| compound | space group | case | experiment | functional | remark | result |
|---|---|---|---|---|---|---|
| Ge3Si | Pmc21, no. 26 | (010) surface plane, 13.7 Å film, hydrogen-capped | - | DFT (r2SCAN) | - | electron affinity 3.54 eV |
| BaTiSe3 | P3m1 | (11-20) surface, 4.5 Å film | - | MS2 | - | electron affinity 3.31 eV |
| LaY4Cu5 | P4/mmm | Zr substituting for Y (site 2 of 2), 1 in 16 | - | DFT (r2SCAN) | - | lattice constant a 3.480 Å; lattice constant c 17.51 Å; mean distance from the doped site to its 8 nearest neighbours 2.765 Å; change in volume per atom -1.020 % |
| Cu3Pd3Cr | - | thin film exposing the (0001) face, about 11 Å thick (on the ordered crystal's own axes), with Mn for the outermost Cr | - | DFT (r2SCAN) | - | density of states within about 0.2 eV of the Fermi level 0.465 states/eV per atom; spin polarisation near the Fermi level 43.35 %; largest spin moment on one atom 4.275 μB |
| NbVO4 | C2/c, no. 15 | (110) surface plane, 8.8 Å film | - | HSE12 | - | net moment 0.33 μB/atom |
| Y4AsSe3 | Pm-3m, no. 221 | substitutional Te on the Se site, 1 in 12 | - | DFT (r2SCAN) | - | lattice constant a 5.801 Å; mean distance from the doped site to its 6 nearest neighbours 3.012 Å; change in volume per atom 1.450 % |
| BiIn2IrO8 | Cmmm, no. 65 | (010) surface plane, 10.4 Å film | - | optB88-vdW | not the ground state | density of states within about 0.2 eV of the Fermi level 0.258 states/eV per atom; spin polarisation near the Fermi level 32.30 %; largest spin moment on one atom 0.836 μB |
| Mo6C5 | C2/m, no. 12 | - | - | r2SCAN+rVV10 | - | density of states within about 0.4 eV of the Fermi level 0.573 states/eV per atom |
| Fe7Si | I4/mmm, no. 139 | (100) surface plane, 5.9 Å film | - | HISS | doubtful: the cells may be in different spin or electronic states, so their differences needn't come from the stated change | net moment 2.53 μB/atom |
| B1 zinc oxide | - | (110) surface plane, 4.5 Å film | bulk ZnO (P63mc): band gap 3.4 eV (298 K) | HSE03 | - | calculated smallest direct gap 0.312 eV |
| Ca4BaTe3Se2 | Cm, no. 8 | - | - | hybrid DFT (HSE06) | - | density 4.350 g/cm³; mean distance to the nearest neighbour 3.088 Å; lattice constant a 14.92 Å; lattice constant b 4.470 Å; lattice constant c 11.02 Å; β of the conventional cell 119.4 ° |
| MgSrGe | Pnma, no. 62 | (001) surface plane, 4.2 Å film | - | DFT (r2SCAN) | - | surface energy 0.64 J/m2 |
| TaTi2Si6 | C222, no. 21 | substitutional Hf on the Ta site, 1 in 4 | - | N12 | - | density of states within about 0.4 eV of the Fermi level 0.349 states/eV per atom |
| Sn9Y2Sr | P4/mmm, no. 123 | neutral Sn vacancy (site 3 of 4), 24-atom cell, from the pure elements | - | hybrid DFT (HSE06) | doubtful: it includes the strain energy of another functional's geometry | defect formation energy 0.74 eV |
| MgRh3In2 | P-3m1 | (10-10) surface, 7.7 Å film | - | DFT (LDA) | doubtful: it includes the strain energy of another functional's geometry | surface energy 2.21 J/m2 |
| Fe3CoPtNi3 | P4mm | Pd substituting for Ni (next to 4 Fe, 4 Ni and 4 Pt), 1 in 12 | - | DFT (PBEsol) | - | substitution energy 0.35 eV |
| SnHgCu2Se2Te2 | Fmm2, no. 42 | - | - | DFT (r2SCAN) | - | volume 27.5 Å³/atom |
| ZnPt2Sc | P4/mmm, no. 123 | (110) surface plane, 4.7 Å film | - | vdW-DF | doubtful | work function 4.01 eV |
| GaInScN3 | C2/m, no. 12 | substitutional Cd on the Ga site (site 1 of 2), 1 in 4 | - | DFT (r2SCAN) | - | lattice constant a 16.52 Å; lattice constant b 3.219 Å; lattice constant c 5.476 Å; mean distance from the doped site to its 6 nearest neighbours 2.322 Å; change in volume per atom 3.022 % |
| Au8Ti | I4/mmm, no. 139 | - | - | hybrid DFT (HSE06) | - | volume 17.4 Å³/atom |
| Al3Fe4 | I4/mmm, no. 139 | (001) surface plane, 9.8 Å film | - | DFT (r2SCAN) | - | work function 3.80 eV |
| Sr5As3 | P63/mcm | Si substituting for As, 1 in 12 | - | DFT (PBEsol) | - | substitution energy 1.89 eV |
| CoIrGeSi3 | Cm | - | - | DFT (r2SCAN) | - | volume 14.4 Å³/atom |
| Y3Au4Ga2 | C2/m | (010) surface, 6.8 Å film | - | DFT (r2SCAN) | - | mean distance to the nearest neighbour 2.720 Å; distance between the film's outermost nuclei 5.191 Å; shortest distance between two atoms 2.592 Å |